Computed values

crystal	symmetry	case	method	remark	result
4H-silicon carbide	-	complex formed by a fluorine-for-carbon substitution and a magnesium-for-silicon substitution, 4H polytype, charge +1, Cs symmetry, atom: the defect's F, with 3 Si and 1 Mg as neighbours	r2SCAN meta-GGA	may depend on the cell's size and k-points	maximum eigenvalue of the atom's 3×3 on-site Hessian block (all other atoms frozen) 7.64 eV/Å²; on-site force constant along the intermediate principal axis (all other atoms fixed) 4.08 eV/Å²; on-site IFC (softest axis, other atoms fixed) 3.05 eV/Å²
outward migration of fluorine at Cu(100)	-	1.7 F nm⁻², emergence from the most stable subsurface site (2.15–4.3 Å deep) to the most stable surface site	r²SCAN+rVV10 + harmonic transition-state theory on rescaled rev-vdW-DF2 geometries and vibrations	not checked against measurements; a lower route may have been missed; the saddle leads to a state with a displaced host atom	log₁₀[k(200 °C)/s⁻¹] 12.6; log₁₀[k(300 °C)/s⁻¹] 12.7; log₁₀[k(400 °C)/s⁻¹] 12.8
N dopant at the O site of amorphous Ga-Zn-O with cation ratio Ga:Zn = 1:1	-	E_F = E_C, with ½N2 and ½O2 as reference states	HISS	a learned potential made the glass; not checked against measurements, and a related check on crystals missed; a single hole may be bound too weakly	site-to-site variation (standard deviation) of ΔH_f for the defect with charge 0 0.22 eV
amorphous multicomponent oxide with In, Ga and Zn cations in a mole ratio of 5:1:6	-	nearest metal to an H on metal at an O vacancy holding one H (charge +1)	HSE06 ΔSCF on r²SCAN geometries	not checked against measurements; a learned potential made the glass	intersite spread in the chemical shift of the Ga 2p photoelectron binding energy (1σ, restricted to the 6 sites where that atom is Ga) 0.25 eV
interstitial boron (B) at the metastable coincident interface between Ta-terminated WC-type TaN(0001) and Al-terminated θ-CuAl2(001)	-	area per solute 1.08 nm², supercell with 3:15 surface cells, rotation angle 15°, in-plane strains in TaN of 0.1% and -3.7%	r2SCAN meta-GGA	not checked against measurements; an idealized interface, with no sites tried inside the TaN; the clean interface may be only metastable; the fracture surfaces are metastable; the host has moments that may be an artifact; the conductor would break within itself first	E_seg,FS (interstitial site in bulk CuAl2, solute on the CuAl2 fracture surface, negative if favourable) -0.75 eV
amorphous GaZnO_x (Ga/Zn = 1/2)	-	O atom (bonded to 2 Ga and 1 Zn; 3.80 Å from the defect) at interstitial H (charge -1; as a hydroxyl; nearest metals Zn at 2.4 Å, Zn at 2.6 Å, Zn at 2.6 Å, Zn at 2.6 Å and Zn at 2.7 Å)	r2SCAN meta-GGA	not checked against measurements; a learned potential made the glass; metals trap two of the electrons, and in HSE06 such forms are almost never as stable as charge +1; includes a lasting rearrangement of the glass; without the cell's charged background, about 0.2 eV higher per unit of positive charge; with the core hole its sign may differ	initial-state O 1s core-level shift (CLS) from the mean O binding energy in the defect-free film -0.20 eV; initial-state O 1s core-level binding energy shift relative to the same atom in the defect-free structure 0.12 eV
amorphous multicomponent oxide with In, Ga and Zn cations in a mole ratio of 1:3:2	-	random O atom, no defects introduced	r²SCAN with a full core hole	such values missed their lab check; a learned potential made the glass	average O K-edge XAS onset for the 4 atoms with 1 Ga and 2 Zn nearest neighbors (σ_abs = 0.25 Mb, 1 eV broadening, calibrated against the measured peak of ZnO) 532.18 eV; average O K-edge XAS onset for the 3 atoms with 1 Ga and 3 Zn nearest neighbors (σ_abs = 0.25 Mb, 1 eV broadening, calibrated against the measured peak of ZnO) 532.50 eV; average O K-edge XAS onset for the 4 atoms with 2 In and 1 Ga nearest neighbors (σ_abs = 0.25 Mb, 1 eV broadening, calibrated against the measured peak of ZnO) 531.58 eV; average O K-edge XAS onset for the 7 atoms with 1 In and 2 Ga nearest neighbors (σ_abs = 0.25 Mb, 1 eV broadening, calibrated against the measured peak of ZnO) 532.37 eV; O K-edge onset for O bonded to 1 In + 1 Ga + 1 Zn (σ = 0.25 Mb, 1 eV broadening, calibrated to expt. ZnO peak, avg. of 5 sites) 531.95 eV; average O K-edge XAS onset for the 3 atoms with 1 In and 3 Zn nearest neighbors (σ_abs = 0.25 Mb, 1 eV broadening, calibrated against the measured peak of ZnO) 531.93 eV
OH-terminated m-HfO2(-111) (terminal OH: 2.3 nm⁻², bridging OH: 2.3 nm⁻²)	-	Cl atom (in Cl2OV; bonded to V) of the adsorbed product of the step O-H* + VOCl3 → O-VOCl2* + HCl, surface coverage 0.76 nm⁻²	r²SCAN ΔSCF on r²SCAN+rVV10 geometries	not checked against measurements; the product may have lower forms	Cl 2p3/2 BE shift (reference: Cl attached to V in VOCl3 vapor) -2.74 eV; Cl 2p3/2 BE shift, initial-state part (reference: Cl bonded to V in gas-phase VOCl3) -1.47 eV; screening contribution to the Cl 2p3/2 binding energy shift with respect to Cl bound to V in gaseous VOCl3 -1.27 eV
hydroxylated monoclinic ZrO2(-111), with 4.5 bridging OH per nm²	-	surface O atom (bonded to H and Zr, and to Hf of the adsorbate; 0.9 Å above the adsorbate-free surface's top heavy atom) beside intact adsorbed HfI4, coverage 0.75 per nm²	PBEsol ΔSCF on r²SCAN+rVV10 geometries	its lab check passed, but had no case like this; a bond of the surface opens	O 1s core ionization energy (relative to the vacuum level of the surface with no adsorbate, calibrated using one experimental peak) 536.42 eV; XPS chemical shift of O 1s from the substrate component 1.59 eV
wurtzite-type Zn0.67Mg0.33O(0001) capacitor with Rh-terminated RhAl(001) electrodes at zero bias	-	8 cation monolayers, ordered supercell with zigzag chains of the less abundant cation, CsCl-type RhAl strained to match the film in-plane, atomically abrupt single-domain model, layers indexed from the P-tail interface	r²SCAN+rVV10	not checked against measurements; the electrode is strained by up to 5.8%	polar cation–anion off-centring along the film normal in cation layer 1 0.56 Å; polar cation–anion off-centring along the film normal in cation layer 2 0.61 Å; polar cation–anion off-centring along the film normal in cation layer 3 0.61 Å; polar cation–anion off-centring along the film normal in cation layer 4 0.61 Å; polar cation–anion off-centring along the film normal in cation layer 5 0.61 Å; polar cation–anion off-centring along the film normal in cation layer 6 0.61 Å
one Br atom on a free-standing trigonal-prismatic (1H) WSe2 monolayer with one missing Se in each face at the closest possible spacing	-	-	transition-state theory on rev-vdW-DF2 on r²SCAN+rVV10 geometries	not checked against measurements; bonds of the sheet break open; new bonds form within the sheet; an electronic state is unsure; the atom probably desorbs more easily than it passes; rough, by a factor of ten or more; no tunnelling	base-10 logarithm of the through-sheet barrier-crossing rate in s⁻¹ (from the landing position, 25 °C) -40.0; base-10 logarithm of the through-sheet barrier-crossing rate in s⁻¹ (from the landing position, 400 °C) -10.8
the reaction MoCl5* → MoCl4* + Cl* on Si-terminated Mo3Si(110) precovered with 14.8 H per nm²	-	1.35 nm² cell	RPBE//rev-vdW-DF2	the layer rearranges into a higher form than its reference, and a lower one may exist; a lower path, on which other bonds change too, may exist; any barrier to entering the layer is left out	apparent activation barrier, referenced to the gas-phase reactant -1.05 eV
Ru(0001) (clean)	-	band of the umbrella of CH3 bonded to three Ru (one mode per cell) at the reacting site after the step NMe2* → NMe* + CH3* (earlier: NMe2 is adsorbed alone), 1.0 nm² surface cell	rev-vdW-DF2	not checked against measurements; the product may have lower forms	integrated IR absorption intensity per cell, polarised along the surface normal 15 km/mol
near-interface Ga dangling bond backed by three As, Al2O3 on In0.5Ga0.5As(110)	-	1.2 Å into the In0.5Ga0.5As from interface 1, the upper (110) face of In0.5Ga0.5As against Al2O3, total charge 0, reaction: Ga• + H2 → Ga-H + H	r²SCAN+rVV10	one path at one site in one model; the released atom ends up bonded, not free; not checked against measurements	formation energy of the initial state from the neutral dangling bond and gas-phase H2 0.10 eV; transition-state energy relative to the isolated neutral dangling bond and gas-phase H2 0.69 eV
C	Fd-3m	Be on C's site next to O on C's site, net spin 1 μB at charge +1 and 0 μB at charge 0	HSE06 hybrid DFT	such energies were too low in their lab check	E_em for electron capture at q = +1 (vertical, if radiative) 4.57 eV; Franck-Condon photoionization energy for electron release from charge 0 5.20 eV; classical (Franck-Condon) emission energy for radiative hole capture at charge 0 0.10 eV; Franck-Condon photoionization energy for hole release from charge +1 0.72 eV
clean Si(001)-2×1, calculated in a cell of four dimers	-	neutral Bi atom on Si's site, 1.18 nm² cell	r²SCAN+rVV10	this method missed its lab check	ΔE_seg (L9 → L1, surface layer), <0 favourable -2.28 eV; ΔE(9→2), negative when favorable -0.76 eV; segregation energy from layer 9 to layer 3 (between dimer rows), negative if favorable -0.62 eV; segregation energy from layer 9 to layer 4 (between dimer rows), negative if favorable -0.54 eV; energy of the atom in the sixth layer relative to the ninth layer -0.23 eV
Cl:Si0.5Ge0.5(100)-2×1 with one terminal Cl on each of the two atoms of every dimer	-	one impact of a neutral 50 eV Ar atom, incident 55° off normal, on a line 1.64 Å from Cl 2.0 Å above the top and 1.44 Å from Cl 1.9 Å above the top, slab at 0 K, depth measured down from the highest host atom, negative above it	r²SCAN molecular dynamics	one trajectory, not a mean	instantaneous separation r between the projectile and its nearest neighbour at 0.8 fs 3.69 Å; instantaneous separation r between the projectile and its nearest neighbour at 5 fs 3.12 Å; instantaneous separation r between the projectile and its nearest neighbour at 9.2 fs 2.59 Å; instantaneous separation r between the projectile and its nearest neighbour at 13.4 fs 2.15 Å; instantaneous separation r between the projectile and its nearest neighbour at 17.8 fs 1.88 Å; instantaneous separation r between the projectile and its nearest neighbour at 22.3 fs 1.93 Å
aluminum nitride	-	complex formed by a magnesium-for-aluminum substitution and a scandium-for-aluminum substitution, charge state 0, total spin 1/2, point group approx. Cs	HSE06 hybrid DFT	-	total aluminum spin population -0.01 electrons; total magnesium spin population 0.02 electrons; total nitrogen spin population 0.99 electrons; total scandium spin population 0.01 electrons
interstitial H near the SiO2/Si(110) interface	-	d = 3.0 Å from interface 2 into a-SiO2, bonding: 1 O (q = +1), 1 Si (q = -1)	HISS	one site in one model; one charge is only metastable; its rebonding leaves an atom further out short of a bond; the H stays a proton, with its electrons on the stack's own atoms; the same calculation in HSE06 missed its lab check	thermodynamic charge-state transition energy (+1/0) from the top of the silicon valence band 1.71 eV
amorphous InZnO_x (In/Zn = 1/2)	-	O atom (bonded to 2 In and 2 Zn; 3.54 Å from the defect) at interstitial H (charge -1; as a hydroxyl; nearest metals Zn at 2.3 Å, Zn at 2.5 Å, In at 2.6 Å, In at 2.6 Å and In at 2.8 Å)	HSE06 on r²SCAN geometries	such values missed their lab check; a learned potential made the glass; it may ionize in a larger cell; metals trap two of the electrons, and in HSE06 such forms are almost never as stable as charge +1; includes a lasting rearrangement of the glass	NQCC C_Q for ¹⁷O 3.36 MHz
oxygen vacancy with 2 incorporated fluorine atoms near the interface of amorphous HfO2 on amorphous SiO2	-	at a depth of 5.5 Å in amorphous HfO2 from interface 1	r2SCAN meta-GGA	one site in one model; a lower structure may be missing; not checked against measurements	F binding energy, positive when bound, referenced to 2 separate F_i 4.7 Å into a-HfO2, E_F at the VBM of a-HfO2 2.42 eV; E_b (positive = bound) vs. 2 isolated interstitial F atoms 4.7 Å into a-HfO2, E_F at midgap of a-HfO2 2.42 eV
clean (2×2)-reconstructed GaAs(111)A surface	-	neutral N atom on As's site, 1.66 nm² supercell	rev-vdW-DF2//r²SCAN+rVV10	r2SCAN+rVV10 missed its lab check	E_seg, 6th → 2nd atomic layer (4-fold site), negative if favorable 0.08 eV; segregation energy from the sixth atomic layer to the second atomic layer (a threefold site), negative if favourable -0.05 eV; ΔE_seg (L6 → L4), <0 favourable 0.16 eV
amorphous multicomponent oxide with In, Ga and Zn cations in a mole ratio of 2:3:1	-	O atom (bonded to 1 In, 1 Ga and 1 Zn; 3.78 Å from the defect) at interstitial H (charge -1; as a hydroxyl; nearest metals Ga at 2.5 Å, In at 2.7 Å, In at 2.8 Å, In at 3.0 Å and Ga at 3.0 Å)	r2SCAN meta-GGA	such values missed their lab check; a learned potential made the glass; it may ionize in a larger cell; metals trap two of the electrons, and in HSE06 such forms are almost never as stable as charge +1	NQCC C_Q for ¹⁷O 5.50 MHz; quadrupolar asymmetry parameter η_Q 0.18
tantalum	Im-3m	Nb randomly substituted for Ta, 25.0 defects per 100 lattice sites	r²SCAN on PBEsol geometries	-	density of states at the Fermi level 1.2 states/(eV atom)
atomic N on Me-amd-precovered (2.5 nm⁻²) Ir(111)	-	1.61 nm² cell, Me-amd: N,N'-dimethylacetamidinate	r²SCAN+rVV10//rev-vdW-DF2	the same calculation in rev-vdW-DF2 missed its lab check on clean surfaces	E_f (vs. NH3(g), H2(g)) 0.54 eV
Si3Ge (space group P-4m2) in which Bi replaces 3.12% of the Ge atoms (3.8×10²⁰ cm⁻³)	-	atomically ordered alloy, neutral dopants on a regular lattice, r2SCAN cell of the dopant-free crystal, SOC off	HSE06 on r²SCAN geometries	this method missed its lab check	theoretical doping-induced band gap change between the host-like band edges -0.145 eV
barium stannate(110) surface	Pm-3m	cubic perovskite structure, 17.5 Å slab, relaxed in the 1×1 cell, a cut that shares one atomic plane's atoms between the two sides, with O outermost on both sides, for the Ba atom 0.97 Å below the outermost atom	r2SCAN meta-GGA	may depend on the slab's thickness	outward displacement from the ideal bulk position 0.21 Å; lateral displacement relative to the bulk-terminated position 0.14 Å; Bader charge 1.59 e; shortest barium-oxygen distance 2.603 Å
amorphous InGaZnO4 of low density (4.75 g/cm³)	-	O atom (neighbours Ga at 1.86 Å (which has 4 O), Zn at 2.06 Å (3 O), Zn at 2.09 Å (4 O), In at 2.20 Å (4 O); 6.91 Å from the defect) at an O vacancy (charge +1; the missing O was bonded to 1 In, 1 Ga and 2 Zn; nearest metals Ga at 2.0 Å, In at 2.1 Å, Zn at 2.7 Å, Zn at 2.8 Å and In at 3.3 Å)	HSE06 on r²SCAN geometries	not checked against measurements; a learned potential made the glass; this form is never the stable one in HSE06	¹⁷O a_iso -76.5 MHz; principal ¹⁷O hyperfine coupling constant of smallest magnitude -66.6 MHz; ¹⁷O HFC tensor principal value of intermediate magnitude -66.7 MHz; principal ¹⁷O hyperfine coupling constant of largest magnitude -96.1 MHz
Ge(111):H (1 H per topmost Ge)	-	ordered monolayer of the alkene C8H8 (Ge-H* + R-CH=CH2 → Ge-CH2CH2R*, R = phenyl), 4.81 × 10¹⁴ molecules/cm², 2 per cell	BEEF-vdW on rev-vdW-DF2 geometries	not checked against measurements	per-molecule reaction energy ΔE_r (from the uncoated surface and gaseous reactant, ΔE_r < 0 favorable) -1.00 eV
NH-terminated TiN(111) with NH at every N site of the next layer	-	reaction N-H* + SiH2(NEt2)2 → N-SiH2(NEt2)* + HNEt2 (first ligand exchange), 0.93 nm² supercell	RPBE//r²SCAN+rVV10	r2SCAN+rVV10 missed its lab check on barriers; a higher saddle may lie on the way; crowded by its periodic images; the by-product is still bonded	reverse activation energy from the adsorbed products 0.23 eV
a single Ta adatom on bare ZrN(100)	-	-	r²SCAN+rVV10	the program warned about an electronic state	nearest-neighbor N distance at the lowest-energy site 1.95 Å; height h at the preferred adsorption site, above the top atom of the clean surface 1.81 Å; Bader charge at the preferred adsorption site -0.21 e; absolute Hirshfeld spin moment of the adatom at its most stable site 0.00 Bohr magnetons
rutile SnO2	P42/mnm	Ta on Sn's site, charge +1	HSE06 (partly with r²SCAN force constants) + T-matrix	not checked against measurements; the defect's scattering is probably a little low; a charged defect's resonance can depend on the cell's size	lowest frequency of resonant phonon scattering, identified from phase shifts, sharp or broad 2.6 THz